First-principles data

Task: estimate the r2SCAN with spin–orbit coupling result for electrons in Hg2SO4 in P2/c.
Answer: maximum power factor divided by relaxation time at room temperature 3.1 ×10¹⁰ W/(m K² s), maximum power factor divided by relaxation time at 600 K 8.4 ×10¹⁰ W/(m K² s) and maximum power factor divided by relaxation time at 900 K 15 ×10¹⁰ W/(m K² s)

Q: What does HSE06 with spin–orbit coupling give for free holes in triclinic niobium trisulphide?
A: The maximum power factor divided by relaxation time at room temperature is 15 ×10¹⁰ W/(m K² s), the maximum power factor divided by relaxation time at 600 K is 22 ×10¹⁰ W/(m K² s) and the maximum power factor divided by relaxation time at 900 K is 25 ×10¹⁰ W/(m K² s).

Task: estimate the HSE06 with spin–orbit coupling result for negative charge carriers (e⁻) in Al2BiAs in #122.
Answer: maximum power factor divided by relaxation time at room temperature 12 ×10¹⁰ W/(m K² s), maximum power factor divided by relaxation time at 600 K 43 ×10¹⁰ W/(m K² s) and maximum power factor divided by relaxation time at 900 K 84 ×10¹⁰ W/(m K² s)

Q: What does hybrid DFT (HSE06) give for negative charge carriers (e⁻) in KSmTe2 in #166?
A: The maximum power factor divided by relaxation time at room temperature is 13 ×10¹⁰ W/(m K² s), the maximum power factor divided by relaxation time at 600 K is 36 ×10¹⁰ W/(m K² s) and the maximum power factor divided by relaxation time at 900 K is 63 ×10¹⁰ W/(m K² s).

Task: estimate the HSE06 with spin–orbit coupling result for free holes in BeCdSn2As4 in #82.
Answer: maximum PF/τ at room temperature with a Seebeck coefficient of at least 100 μV/K in magnitude 5.6 ×10¹⁰ W/(m K² s) and maximum PF/τ at 600 K with a Seebeck coefficient of at least 100 μV/K in magnitude 24 ×10¹⁰ W/(m K² s)

Task: estimate the r2SCAN with spin–orbit coupling result for electrons in InGa7N8 in Cm.
Answer: maximum power factor divided by relaxation time at room temperature 1.6 ×10¹⁰ W/(m K² s), maximum power factor divided by relaxation time at 600 K 4.5 ×10¹⁰ W/(m K² s) and maximum power factor divided by relaxation time at 900 K 8.1 ×10¹⁰ W/(m K² s)

Q: What does r2SCAN with spin–orbit coupling give for negative charge carriers (e⁻) in CaAl2Si2-type BaCd2As2 (remark: The undoped crystal's own electrons and holes change the coefficient by 10 μV/K or more up to 10¹⁸ per cm³ at 900 K, and the second set's often at heavier doping and lower temperature too. Those values hang on the gap, and on giving electrons and holes the same relaxation time. r2SCAN usually makes a gap too narrow. HSE06 gives these bands a gap of 0.88 eV)?
A: The maximum power factor divided by relaxation time at room temperature is 6.7 ×10¹⁰ W/(m K² s), the maximum power factor divided by relaxation time at 600 K is 18 ×10¹⁰ W/(m K² s) and the maximum power factor divided by relaxation time at 900 K is 43 ×10¹⁰ W/(m K² s).

Task: estimate the hybrid DFT (HSE06) result for negative charge carriers (e⁻) in Ruddlesden-Popper SrSm2Al2O7.
Answer: maximum power factor divided by relaxation time at room temperature 3.1 ×10¹⁰ W/(m K² s), maximum power factor divided by relaxation time at 600 K 8.0 ×10¹⁰ W/(m K² s) and maximum power factor divided by relaxation time at 900 K 13 ×10¹⁰ W/(m K² s)

Q: What does r2SCAN with spin–orbit coupling give for free holes in tetragonal zinc(II) fluoride?
A: The maximum power factor divided by relaxation time at room temperature is 59 ×10¹⁰ W/(m K² s), the maximum power factor divided by relaxation time at 600 K is 91 ×10¹⁰ W/(m K² s) and the maximum power factor divided by relaxation time at 900 K is 100 ×10¹⁰ W/(m K² s).

Q: What does r2SCAN with spin–orbit coupling give for negative charge carriers (e⁻) in HgAs2 in #164 (remark: The undoped crystal's own electrons and holes change the coefficient by 10 μV/K or more up to 10¹⁸ per cm³ at 300 K, up to 10¹⁹ at 600 K and up to 10²⁰ at 900 K, and the second set's often at heavier doping and lower temperature too. Those values hang on the gap, and on giving electrons and holes the same relaxation time. r2SCAN usually makes a gap too narrow. HSE06 gives these bands a gap of 0.26 eV)?
A: The maximum PF/τ at room temperature with a Seebeck coefficient of at least 100 μV/K in magnitude is 14 ×10¹⁰ W/(m K² s) and the maximum PF/τ at 600 K with a Seebeck coefficient of at least 100 μV/K in magnitude is 56 ×10¹⁰ W/(m K² s).

Q: What does HSE06 with spin–orbit coupling give for electrons in tetragonal SrSnO3 in I4/mcm?
A: The maximum power factor divided by relaxation time at room temperature is 2.3 ×10¹⁰ W/(m K² s), the maximum power factor divided by relaxation time at 600 K is 6.3 ×10¹⁰ W/(m K² s) and the maximum power factor divided by relaxation time at 900 K is 11 ×10¹⁰ W/(m K² s).

Q: What does HSE06 with spin–orbit coupling give for free holes in SrVO2(PO4) in #14 (remark: The holes are so heavy that they may hop rather than move in bands, which the calculation assumes)?
A: The maximum power factor divided by relaxation time at room temperature is 5.5 ×10¹⁰ W/(m K² s), the maximum power factor divided by relaxation time at 600 K is 8.1 ×10¹⁰ W/(m K² s) and the maximum power factor divided by relaxation time at 900 K is 9.0 ×10¹⁰ W/(m K² s).

Q: What does r2SCAN with spin–orbit coupling give for negative charge carriers (e⁻) in Ag2GaBO4 in #82 (remark: The undoped crystal's own electrons and holes change the coefficient by 10 μV/K or more up to 10¹⁸ per cm³ at 900 K, and the second set's often at heavier doping and lower temperature too. Those values hang on the gap, and on giving electrons and holes the same relaxation time. r2SCAN usually makes a gap too narrow. HSE06 gives these bands a gap of 2.03 eV)?
A: The maximum power factor divided by relaxation time at room temperature is 2.3 ×10¹⁰ W/(m K² s), the maximum power factor divided by relaxation time at 600 K is 6.4 ×10¹⁰ W/(m K² s) and the maximum power factor divided by relaxation time at 900 K is 12 ×10¹⁰ W/(m K² s).

Task: estimate the HSE06 with spin–orbit coupling result for free holes in BaSr(SeO3)2 in #148.
Answer: maximum power factor divided by relaxation time at room temperature 8.0 ×10¹⁰ W/(m K² s), maximum power factor divided by relaxation time at 600 K 17 ×10¹⁰ W/(m K² s) and maximum power factor divided by relaxation time at 900 K 21 ×10¹⁰ W/(m K² s)

Task: estimate the HSE06 with spin–orbit coupling result for free holes in BeZnSn2As4 in #121.
Answer: maximum power factor divided by relaxation time at room temperature 7.7 ×10¹⁰ W/(m K² s), maximum power factor divided by relaxation time at 600 K 27 ×10¹⁰ W/(m K² s) and maximum power factor divided by relaxation time at 900 K 52 ×10¹⁰ W/(m K² s)

Task: estimate the r2SCAN with spin–orbit coupling result for negative charge carriers (e⁻) in AgCd2GaSe4 in #121.
Answer: maximum power factor divided by relaxation time at room temperature 1.2 ×10¹⁰ W/(m K² s), maximum power factor divided by relaxation time at 600 K 3.4 ×10¹⁰ W/(m K² s) and maximum power factor divided by relaxation time at 900 K 6.1 ×10¹⁰ W/(m K² s)

Task: estimate the HSE06 with spin–orbit coupling result for free holes in PbTi(PO4)2 in #15.
Answer: maximum power factor divided by relaxation time at room temperature 13 ×10¹⁰ W/(m K² s), maximum power factor divided by relaxation time at 600 K 17 ×10¹⁰ W/(m K² s) and maximum power factor divided by relaxation time at 900 K 18 ×10¹⁰ W/(m K² s)

Q: What does r2SCAN+U with spin–orbit coupling give for holes in Ca2W3O8 in Cm?
A: The maximum power factor divided by relaxation time at room temperature is 13 ×10¹⁰ W/(m K² s), the maximum power factor divided by relaxation time at 600 K is 18 ×10¹⁰ W/(m K² s) and the maximum power factor divided by relaxation time at 900 K is 19 ×10¹⁰ W/(m K² s).

Task: estimate the HSE06 with spin–orbit coupling result for free holes in ordered Sr0.75Ca0.25S in #65.
Answer: maximum PF/τ at room temperature with a Seebeck coefficient of at least 100 μV/K in magnitude 8.9 ×10¹⁰ W/(m K² s)

Q: What does r2SCAN with spin–orbit coupling give for negative charge carriers (e⁻) in magnesium germanium diphosphide (MgGeP2) in #122?
A: The maximum power factor divided by relaxation time at room temperature is 12 ×10¹⁰ W/(m K² s), the maximum power factor divided by relaxation time at 600 K is 37 ×10¹⁰ W/(m K² s) and the maximum power factor divided by relaxation time at 900 K is 71 ×10¹⁰ W/(m K² s).

Task: estimate the r2SCAN with spin–orbit coupling result for free holes in LaIr4B4 in #86 (remark: The undoped crystal's own electrons and holes change the coefficient by 10 μV/K or more up to 10²¹ per cm³ at 300 K, up to 10²¹ at 600 K and up to 10²¹ at 900 K, and the second set's often at heavier doping and lower temperature too. Those values, of which some even have their sign reversed, hang on the overlap, and on giving electrons and holes the same relaxation time. r2SCAN can close a real gap. HSE06 gives these bands no gap).
Answer: maximum power factor divided by relaxation time at room temperature 0.18 ×10¹⁰ W/(m K² s), maximum power factor divided by relaxation time at 600 K 0.64 ×10¹⁰ W/(m K² s) and maximum power factor divided by relaxation time at 900 K 1.9 ×10¹⁰ W/(m K² s)

Task: estimate the HSE06 with spin–orbit coupling result for negative charge carriers (e⁻) in Ba2MgH6 in #164.
Answer: maximum PF/τ at room temperature with a Seebeck coefficient of at least 100 μV/K in magnitude 17 ×10¹⁰ W/(m K² s)

Q: What does r2SCAN with spin–orbit coupling give for electrons in orthorhombic SiP2 in Pbam?
A: The maximum PF/τ at room temperature with a Seebeck coefficient of at least 100 μV/K in magnitude is 25 ×10¹⁰ W/(m K² s).

Task: estimate the HSE06 with spin–orbit coupling result for free holes in AgCd2GaTe4 in #121.
Answer: maximum power factor divided by relaxation time at room temperature 5.6 ×10¹⁰ W/(m K² s), maximum power factor divided by relaxation time at 600 K 17 ×10¹⁰ W/(m K² s) and maximum power factor divided by relaxation time at 900 K 30 ×10¹⁰ W/(m K² s)